Calculated properties

Q: What does SevenNet-0 (machine-learned potential) give for the (11-20) surface of SrNiTeO6 [#149] (t_film = 7.5 Å)?
A: The surface energy is 0.82 J/m2.

Task: estimate the HSE06 result for the (001) surface of Au5Sn4 [#87] (t_film = 4.1 Å) (remark: doubtful: it includes the strain energy of another functional's geometry).
Answer: surface energy 0.62 J/m2

Q: What does r2SCAN give for the (110) surface of Hf2FeIn [#123] (t_film = 8.6 Å)?
A: The surface energy is 1.55 J/m2.

Task: estimate the vdW-DF2 result for the (110) surface of Rh2CoAl3 [#123] (t_film = 8.3 Å) (remark: doubtful: it includes the strain energy of another functional's geometry).
Answer: surface energy 1.37 J/m2

Q: What does PET-OMat-S (machine-learned potential) give for the (101) surface of La5Cu4Zn [#123] (t_film = 10.6 Å)?
A: The surface energy is 0.84 J/m2.

Task: estimate the r2SCAN result for the (101) surface of Hf3Si2 [#127] (t_film = 8.0 Å).
Answer: surface energy 2.48 J/m2

Q: What does PET-MAD-S 1.6 (machine-learned potential) give for the (10-11) surface of dibarium nitride [#166] (t_film = 16.8 Å)?
A: The surface energy is 0.31 J/m2.

Q: What does PBEsol give for the (001) surface of ScIrO4 [#14] (t_film = 3.5 Å)?
A: The surface energy is 1.12 J/m2.

Q: What does PBEsol+D3(BJ) give for the (110) surface of Mg2Zn3Al2 [#12] (t_film = 11.1 Å) (remark: doubtful: it includes the strain energy of another functional's geometry)?
A: The surface energy is 1.42 J/m2.

Task: estimate the HSE06 result for the (001) surface of YNi2Zn [Pmma] (6.5 Å film) (remark: doubtful: it includes the strain energy of another functional's geometry).
Answer: surface energy 0.93 J/m2

Task: estimate the PBEsol result for the (010) surface of Sc6SiS5 [#12] (t_film = 5.5 Å).
Answer: surface energy 1.17 J/m2

Task: estimate the r2SCAN result for the (010) surface of In3Al2N3P2 [#8] (t_film = 3.6 Å).
Answer: surface energy 0.70 J/m2

Task: estimate the PET-OMat-S (machine-learned potential) result for the (100) surface of Sr4SbBr5 [#12] (t_film = 9.2 Å).
Answer: surface energy 0.12 J/m2

Q: What does HISS give for the (100) surface of AgIn4 [#87] (t_film = 3.4 Å) (remark: doubtful: it includes the strain energy of another functional's geometry)?
A: The surface energy is 0.55 J/m2.

Q: What does WC give for the (100) surface of MgScHf [#129] (t_film = 9.5 Å) (remark: doubtful: it includes the strain energy of another functional's geometry)?
A: The surface energy is 1.56 J/m2.

Q: What does PBEsol give for the (100) surface of Hf3NiGe2 [Pnma] (10.6 Å film)?
A: The surface energy is 1.99 J/m2.

Q: What does MS-B86bl give for the (001) surface of MgSnSi2O6 [C2/c] (10.3 Å film) (remark: doubtful: it includes the strain energy of another functional's geometry)?
A: The surface energy is 0.58 J/m2.

Task: estimate the r2SCAN result for the (010) surface of Ni3AgSn2Sb [#8] (t_film = 4.1 Å).
Answer: surface energy 0.96 J/m2

Task: estimate the r2SCAN result for the (100) surface of Rh3In [#139] (t_film = 7.9 Å).
Answer: surface energy 1.97 J/m2

Q: What does HSE06 give for the (101) surface of tristrontium aluminate [#139] (t_film = 11.0 Å)?
A: The surface energy is 0.93 J/m2.

Task: estimate the r2SCAN result for the (010) surface of HgZn2S3 [#43] (t_film = 11.7 Å).
Answer: surface energy 0.38 J/m2

Q: What does optB88-vdW give for the (110) surface of Sc2CuS [#63] (t_film = 10.5 Å) (remark: doubtful: it includes the strain energy of another functional's geometry)?
A: The surface energy is 1.66 J/m2.

Q: What does vdW-DF2 give for the (10-10) surface of Mn3Ni [P63/mmc] (8.5 Å film) (remark: doubtful: it includes the strain energy of another functional's geometry)?
A: The surface energy is 2.11 J/m2.

Q: What does r²SCAN+SOC give for the (10-10) surface of Zr2MoB6 [#191] (t_film = 9.3 Å) (remark: doubtful: it includes the strain energy of another functional's geometry)?
A: The surface energy is 2.66 J/m2.